Computed values

With DFT-r2SCAN, we obtain for Sr2Pt4InGe3 [P-4m2] a colour CIELAB (L*) of 82, a colour CIELAB (a*) of -2, a colour CIELAB (b*) of 10 and a colour CIELAB (C*) of 10.

With DFT-r2SCAN, we obtain for Pd$_{8}$Sn$_{2}$Te [#139] a colour CIELAB (L*) of 82, a colour CIELAB (a*) of 1, a colour CIELAB (b*) of 5 and a colour CIELAB (C*) of 5.

With DFT-r2SCAN, we obtain for Ba$_{2}$AgZn$_{2}$ [#12] a colour CIELAB (L*) of 84, a colour CIELAB (a*) of 0.00, a colour CIELAB (b*) of 7 and a colour CIELAB (C*) of 7.

With r²SCAN+U, we obtain for SrLaMnO4 [I4mm] a colour CIELAB (L*) of 41, a colour CIELAB (a*) of 26, a colour CIELAB (b*) of 4 and a colour CIELAB (C*) of 27.

Calculations on Y$_{3}$Se$_{4}$ [#139] with r²SCAN+rVV10 yield a colour CIELAB (L*) of 50, a colour CIELAB (a*) of -3, a colour CIELAB (b*) of -10 and a colour CIELAB (C*) of 11.

Calculations on Ir$_{2}$ZrIn [#47] with DFT-r2SCAN yield a colour CIELAB (L*) of 76, a colour CIELAB (a*) of 0.00, a colour CIELAB (b*) of -2 and a colour CIELAB (C*) of 2.

With DFT-r2SCAN, we obtain for MgPd$_{5}$Cu$_{4}$ [#123] a colour CIELAB (L*) of 82, a colour CIELAB (a*) of 0.00, a colour CIELAB (b*) of 5 and a colour CIELAB (C*) of 5.

With DFT-r2SCAN, we obtain for Ti$_{4}$WIr [#164] a colour CIELAB (L*) of 80, a colour CIELAB (a*) of 2, a colour CIELAB (b*) of 2 and a colour CIELAB (C*) of 2.

Calculations on Mg$_{8}$RuPd$_{2}$ [#71] with DFT-r2SCAN yield a colour CIELAB (L*) of 84, a colour CIELAB (a*) of -4, a colour CIELAB (b*) of 4 and a colour CIELAB (C*) of 5.

Calculations on Sc$_{5}$As$_{4}$S [#71] with DFT-r2SCAN yield a colour CIELAB (L*) of 69, a colour CIELAB (a*) of -2, a colour CIELAB (b*) of 0.00 and a colour CIELAB (C*) of 2.

Calculations on CaMg6Al [Amm2] with DFT-r2SCAN yield a colour CIELAB (L*) of 92, a colour CIELAB (a*) of 1, a colour CIELAB (b*) of 0.00 and a colour CIELAB (C*) of 1.

Calculations on Pd$_{2}$Pt$_{3}$Ga [#12] with DFT-r2SCAN yield a colour CIELAB (L*) of 85, a colour CIELAB (a*) of 0.00, a colour CIELAB (b*) of 5 and a colour CIELAB (C*) of 5.

With r²SCAN+rVV10, we obtain for AgCu$_{2}$SnTe$_{4}$ [#121] a colour CIELAB (L*) of 56, a colour CIELAB (a*) of 2, a colour CIELAB (b*) of -8 and a colour CIELAB (C*) of 8.

With DFT-r2SCAN, we obtain for LaYNiPd [#38] a colour CIELAB (L*) of 77, a colour CIELAB (a*) of 2, a colour CIELAB (b*) of 2 and a colour CIELAB (C*) of 3.

With DFT-r2SCAN, we obtain for AgAu$_{4}$ [#71] a colour CIELAB (L*) of 87, a colour CIELAB (a*) of 14, a colour CIELAB (b*) of 27 and a colour CIELAB (C*) of 31.

With DFT-r2SCAN, we obtain for Mg2Ag4Zn [Cmmm] a colour CIELAB (L*) of 89, a colour CIELAB (a*) of 5, a colour CIELAB (b*) of 2 and a colour CIELAB (C*) of 6.

With DFT-r2SCAN, we obtain for AuSc4SeS2 [P2/m] a colour CIELAB (L*) of 76, a colour CIELAB (a*) of 0.00, a colour CIELAB (b*) of 9 and a colour CIELAB (C*) of 9.

Calculations on Sr$_{3}$LaRh$_{8}$ [#160] with DFT-r2SCAN yield a colour CIELAB (L*) of 84, a colour CIELAB (a*) of 2, a colour CIELAB (b*) of 16 and a colour CIELAB (C*) of 16.

With DFT-r2SCAN, we obtain for YCu$_{3}$Al$_{2}$ [#191] a colour CIELAB (L*) of 71, a colour CIELAB (a*) of 12, a colour CIELAB (b*) of 6 and a colour CIELAB (C*) of 13.

With DFT-r2SCAN, we obtain for Ti$_{2}$NbSnN [#63] a colour CIELAB (L*) of 74, a colour CIELAB (a*) of 3, a colour CIELAB (b*) of 3 and a colour CIELAB (C*) of 4.

Calculations on Na$_{4}$Pt$_{3}$ [#191] with DFT-r2SCAN yield a colour CIELAB (L*) of 74, a colour CIELAB (a*) of 3, a colour CIELAB (b*) of 4 and a colour CIELAB (C*) of 5.

Calculations on SrPt$_{2}$In$_{2}$ [#139] with DFT-r2SCAN yield a colour CIELAB (L*) of 77, a colour CIELAB (a*) of 7, a colour CIELAB (b*) of 2 and a colour CIELAB (C*) of 8.

Calculations on NbMo$_{14}$Cr [#123] with DFT-r2SCAN yield a colour CIELAB (L*) of 83, a colour CIELAB (a*) of -1, a colour CIELAB (b*) of 3 and a colour CIELAB (C*) of 3.

With DFT-r2SCAN, we obtain for ScRhPtAl [F-43m] a colour CIELAB (L*) of 68, a colour CIELAB (a*) of 13, a colour CIELAB (b*) of 3 and a colour CIELAB (C*) of 13.